Computed values

We ran ωB97M-V//ωB97X-D3(BJ) on the gas-phase ion-pair dissociation e⁻ + MoClI → MoI⁺ + Cl⁻ + e⁻ (remark: not checked against measurements) and found that its thermochemical threshold energy at 0 K is 8.10 eV.
When the gas-phase dissociative electron attachment e⁻ + Si(nBu)Cl3 → SiCl3⁻ + nBu is calculated with r2SCAN-D4//ωB97X-D3(BJ) (remark: not checked against measurements), the thermochemical threshold energy at 0 K is 0.85 eV.
We ran B2GP-PLYP-D3(BJ)//ωB97X-D3(BJ) on dissociative ionization of gaseous PH(SiH3) by electron impact to give PH + SiH3⁺ + 2 e⁻ (remark: not checked against measurements) and found that its thermochemical threshold energy at 0 K is 10.79 eV.
We ran CCSD(T)//ωB97X-D3(BJ) on the gas-phase dissociative electron attachment e⁻ + SnMe(SiH3) → SnMe + SiH3⁻ (remark: not checked against measurements) and found that its thermochemical threshold energy at 0 K is 0.80 eV.
We ran CCSD(T)//ωB97X-D3(BJ) on dissociative electron attachment to gas-phase Bi(SiH3)3 forming SiH3⁻ and Bi(SiH3)2 (remark: not checked against measurements) and found that its thermochemical threshold energy at 0 K is 0.83 eV.
We ran r2SCAN-D4//ωB97X-D3(BJ) on the reaction RuH2(CO)3(g) + e⁻ → RuH2(CO)2⁺(g, rearranged) + CO(g) + 2e⁻ (remark: not checked against measurements) and found that its thermochemical threshold energy at 0 K is 10.20 eV.
When the gas-phase dissociative ionization e⁻ + WO2H → WO2 + H⁺ + 2 e⁻ is calculated with PBE0-D3(BJ)//ωB97X-D3(BJ) (remark: not checked against measurements), the thermochemical threshold energy at 0 K is 16.91 eV.
We ran ωB97M-V//ωB97X-D3(BJ) on the gas-phase ion-pair formation e⁻ + Mg(NHMe)2 → Mg(NHMe)⁻ + NHMe⁺ (rearranged) + e⁻ (remark: not checked against measurements) and found that its thermochemical threshold energy at 0 K is 8.05 eV.